Calculations on In migration by the vacancy mechanism in diamond cubic Si (space group Fd-3m) (path: the lowest for long-range travel, on Si's site, paired with a vacancy of Si, charge 0) with r2SCAN (remark: this method missed its lab check) yield a lowest principal value of the saddle's elastic dipole less the ground state's orientation average (positive if it expands the crystal) of -9.5 eV, a middle principal value of the saddle's elastic dipole less the ground state's orientation average (positive if it expands the crystal) of -1.8 eV and a highest principal value of the saddle's elastic dipole less the ground state's orientation average (positive if it expands the crystal) of 11.8 eV.

Calculations on N diffusing interstitially in 3C-silicon carbide (path: the lowest for long-range travel, charge +1) with PBEsol (remark: a change of spin could lower the barrier; not checked against measurements) yield a lowest principal value of the saddle's elastic dipole less the ground state's orientation average (positive if it expands the crystal) of -11.1 eV, a middle principal value of the saddle's elastic dipole less the ground state's orientation average (positive if it expands the crystal) of -4.2 eV and a highest principal value of the saddle's elastic dipole less the ground state's orientation average (positive if it expands the crystal) of 8.6 eV.

Calculations on Va(Ir)-mediated Ge(Ir) diffusion in iridium (path: the lowest for long-range travel) with PBEsol (remark: this method missed its lab check) yield a lowest principal value of the saddle's elastic dipole less the ground state's orientation average (positive if it expands the crystal) of 0.5 eV, a middle principal value of the saddle's elastic dipole less the ground state's orientation average (positive if it expands the crystal) of 2.4 eV and a highest principal value of the saddle's elastic dipole less the ground state's orientation average (positive if it expands the crystal) of 15.4 eV.

Calculations on Sn migration by the interstitial mechanism in Si2N2O (space group Cmc21) (path: the lowest for long-range travel along one line, charge +2) with r2SCAN (remark: not checked against measurements) yield a lowest principal value of the saddle's elastic dipole less the ground state's orientation average (positive if it expands the crystal) of -5.0 eV, a middle principal value of the saddle's elastic dipole less the ground state's orientation average (positive if it expands the crystal) of -0.8 eV and a highest principal value of the saddle's elastic dipole less the ground state's orientation average (positive if it expands the crystal) of 10.1 eV.

With HSE06, we obtain for B diffusing interstitially in zirconium silicate (space group #141) (path: the lowest for long-range travel along one line, charge +3) (remark: not checked against measurements) a lowest principal value of the saddle's elastic dipole less the ground state's orientation average (positive if it expands the crystal) of -6.3 eV, a middle principal value of the saddle's elastic dipole less the ground state's orientation average (positive if it expands the crystal) of 5.1 eV and a highest principal value of the saddle's elastic dipole less the ground state's orientation average (positive if it expands the crystal) of 7.9 eV.

With RPBE, we obtain for V migration by the vacancy mechanism in Au (space group Fm-3m) (path: the lowest for long-range travel, on Au's site, paired with a vacancy of Au) (remark: the same calculation in PBEsol missed its lab check) a lowest principal value of the saddle's elastic dipole less the ground state's orientation average (positive if it expands the crystal) of 1.1 eV, a middle principal value of the saddle's elastic dipole less the ground state's orientation average (positive if it expands the crystal) of 1.5 eV and a highest principal value of the saddle's elastic dipole less the ground state's orientation average (positive if it expands the crystal) of 6.5 eV.

With PBEsol, we obtain for Co diffusing interstitially in ordered Hf0.5Zr0.5O2 (space group #7) (an ordered alloy, path: the lowest for long-range travel along one line, charge +3) (remark: a change of spin could lower the barrier; a rival form or path lies close; the supercell may bias an open shell's anisotropy; not checked against measurements) a lowest principal value of the saddle's elastic dipole less the ground state's orientation average (positive if it expands the crystal) of -9.4 eV, a middle principal value of the saddle's elastic dipole less the ground state's orientation average (positive if it expands the crystal) of 2.5 eV and a highest principal value of the saddle's elastic dipole less the ground state's orientation average (positive if it expands the crystal) of 7.7 eV.

With PBEsol, we obtain for W migration by the vacancy mechanism in HfO2 (space group Pca21) (path: the lowest for long-range travel along one line, on Hf's site, paired with a vacancy of Hf, charge -2) (remark: a rival form or path lies close; not checked against measurements) a lowest principal value of the saddle's elastic dipole less the ground state's orientation average (positive if it expands the crystal) of -11.5 eV, a middle principal value of the saddle's elastic dipole less the ground state's orientation average (positive if it expands the crystal) of 2.4 eV and a highest principal value of the saddle's elastic dipole less the ground state's orientation average (positive if it expands the crystal) of 8.7 eV.

Calculations on Mn diffusing interstitially in gallium nitride (path: the lowest for long-range travel within one plane, charge +2) with r2SCAN (remark: a rival form or path lies close; the supercell may bias an open shell's anisotropy; not checked against measurements) yield a lowest principal value of the saddle's elastic dipole less the ground state's orientation average (positive if it expands the crystal) of -0.1 eV, a middle principal value of the saddle's elastic dipole less the ground state's orientation average (positive if it expands the crystal) of 0.8 eV and a highest principal value of the saddle's elastic dipole less the ground state's orientation average (positive if it expands the crystal) of 15.8 eV.

Calculations on S diffusing interstitially in aluminum nitride (path: the lowest for long-range travel within one plane, charge -2) with r2SCAN (remark: depends on the cell's size; a rival form or path lies close; not checked against measurements) yield a lowest principal value of the saddle's elastic dipole less the ground state's orientation average (positive if it expands the crystal) of -3.3 eV, a middle principal value of the saddle's elastic dipole less the ground state's orientation average (positive if it expands the crystal) of 2.4 eV and a highest principal value of the saddle's elastic dipole less the ground state's orientation average (positive if it expands the crystal) of 22.3 eV.

Calculations on Cu diffusing interstitially in α-alumina (path: the lowest for long-range travel, charge +2) with HSE06 (remark: the supercell may bias an open shell's anisotropy; not checked against measurements) yield a lowest principal value of the saddle's elastic dipole less the ground state's orientation average (positive if it expands the crystal) of 1.7 eV, a middle principal value of the saddle's elastic dipole less the ground state's orientation average (positive if it expands the crystal) of 5.7 eV and a highest principal value of the saddle's elastic dipole less the ground state's orientation average (positive if it expands the crystal) of 15.2 eV.

Calculations on Mg migration by the interstitial mechanism in bixbyite In2O3 (space group Ia-3) (path: the lowest for long-range travel, charge +2) with HSE06 (remark: not checked against measurements) yield a lowest principal value of the saddle's elastic dipole less the ground state's orientation average (positive if it expands the crystal) of -1.5 eV, a middle principal value of the saddle's elastic dipole less the ground state's orientation average (positive if it expands the crystal) of 9.4 eV and a highest principal value of the saddle's elastic dipole less the ground state's orientation average (positive if it expands the crystal) of 12.6 eV.

Calculations on H diffusing interstitially in hafnon (hafnium silicate) (path: the lowest for long-range travel along one line, charge +1) with HSE06 (remark: not checked against measurements) yield a lowest principal value of the saddle's elastic dipole less the ground state's orientation average (positive if it expands the crystal) of -1.5 eV, a middle principal value of the saddle's elastic dipole less the ground state's orientation average (positive if it expands the crystal) of -0.6 eV and a highest principal value of the saddle's elastic dipole less the ground state's orientation average (positive if it expands the crystal) of 2.0 eV.

Calculations on B diffusing interstitially in rutile germanium dioxide (path: the lowest for long-range travel along one line, charge +3) with PBEsol (remark: not checked against measurements) yield a lowest principal value of the saddle's elastic dipole less the ground state's orientation average (positive if it expands the crystal) of -3.0 eV, a middle principal value of the saddle's elastic dipole less the ground state's orientation average (positive if it expands the crystal) of -1.8 eV and a highest principal value of the saddle's elastic dipole less the ground state's orientation average (positive if it expands the crystal) of 8.4 eV.

Calculations on Cu migration by the interstitial mechanism in monoclinic ZrO2 (space group P21/c) (path: the lowest for long-range travel within one plane, charge +1) with HSE06 (remark: not checked against measurements) yield a lowest principal value of the saddle's elastic dipole less the ground state's orientation average (positive if it expands the crystal) of -1.9 eV, a middle principal value of the saddle's elastic dipole less the ground state's orientation average (positive if it expands the crystal) of 13.0 eV and a highest principal value of the saddle's elastic dipole less the ground state's orientation average (positive if it expands the crystal) of 18.1 eV.

With PBEsol, we obtain for Ca diffusing interstitially in monoclinic gallium oxide (path: the lowest for long-range travel along one line, charge +2) (remark: a rival form or path lies close; not checked against measurements) a lowest principal value of the saddle's elastic dipole less the ground state's orientation average (positive if it expands the crystal) of -7.3 eV, a middle principal value of the saddle's elastic dipole less the ground state's orientation average (positive if it expands the crystal) of 3.9 eV and a highest principal value of the saddle's elastic dipole less the ground state's orientation average (positive if it expands the crystal) of 13.5 eV.

Calculations on Pd diffusing interstitially in diamond (carbon) (path: the lowest for long-range travel, charge 0) with PBEsol (remark: the same calculation in r2SCAN missed its lab check) yield a lowest principal value of the saddle's elastic dipole less the ground state's orientation average (positive if it expands the crystal) of -34.3 eV, a middle principal value of the saddle's elastic dipole less the ground state's orientation average (positive if it expands the crystal) of -3.8 eV and a highest principal value of the saddle's elastic dipole less the ground state's orientation average (positive if it expands the crystal) of 39.6 eV.

With PBEsol, we obtain for Va(Al)-mediated Ge(Al) diffusion in aluminum (path: the lowest for long-range travel) (remark: this method missed its lab check) a lowest principal value of the saddle's elastic dipole less the ground state's orientation average (positive if it expands the crystal) of 0.0 eV, a middle principal value of the saddle's elastic dipole less the ground state's orientation average (positive if it expands the crystal) of 1.0 eV and a highest principal value of the saddle's elastic dipole less the ground state's orientation average (positive if it expands the crystal) of 4.2 eV.

Calculations on Ga diffusing interstitially in cubic yttrium oxide (path: the lowest for long-range travel, charge +1) with r2SCAN (remark: a rival form or path lies close; not checked against measurements) yield a lowest principal value of the saddle's elastic dipole less the ground state's orientation average (positive if it expands the crystal) of 2.6 eV, a middle principal value of the saddle's elastic dipole less the ground state's orientation average (positive if it expands the crystal) of 4.5 eV and a highest principal value of the saddle's elastic dipole less the ground state's orientation average (positive if it expands the crystal) of 8.7 eV.

Calculations on W diffusing interstitially in hexagonal lanthanum oxide (space group #164) (path: the lowest for long-range travel within one plane, charge +2) with HSE06 (remark: not checked against measurements) yield a lowest principal value of the saddle's elastic dipole less the ground state's orientation average (positive if it expands the crystal) of 6.6 eV, a middle principal value of the saddle's elastic dipole less the ground state's orientation average (positive if it expands the crystal) of 15.8 eV and a highest principal value of the saddle's elastic dipole less the ground state's orientation average (positive if it expands the crystal) of 32.5 eV.

With r2SCAN, we obtain for Va(Ru)-mediated Zr(Ru) diffusion in ruthenium (path: the lowest for long-range travel) (remark: a rival form or path lies close; the same calculation in PBEsol missed its lab check) a lowest principal value of the saddle's elastic dipole less the ground state's orientation average (positive if it expands the crystal) of 0.6 eV, a middle principal value of the saddle's elastic dipole less the ground state's orientation average (positive if it expands the crystal) of 7.0 eV and a highest principal value of the saddle's elastic dipole less the ground state's orientation average (positive if it expands the crystal) of 11.6 eV.

With RPBE, we obtain for Va(N)-mediated As(N) diffusion in rock salt zirconium nitride (path: the lowest for long-range travel) (remark: a rival form or path lies close; not checked against measurements) a lowest principal value of the saddle's elastic dipole less the ground state's orientation average (positive if it expands the crystal) of -12.3 eV, a middle principal value of the saddle's elastic dipole less the ground state's orientation average (positive if it expands the crystal) of 1.5 eV and a highest principal value of the saddle's elastic dipole less the ground state's orientation average (positive if it expands the crystal) of 30.1 eV.

With HSE06, we obtain for Au diffusing interstitially in zinc blende Si0.5Ge0.5 (space group #216) (an ordered alloy, path: the lowest for long-range travel, charge -1) (remark: a rival form or path lies close; not checked against measurements) a lowest principal value of the saddle's elastic dipole less the ground state's orientation average (positive if it expands the crystal) of -11.4 eV, a middle principal value of the saddle's elastic dipole less the ground state's orientation average (positive if it expands the crystal) of 5.7 eV and a highest principal value of the saddle's elastic dipole less the ground state's orientation average (positive if it expands the crystal) of 5.7 eV.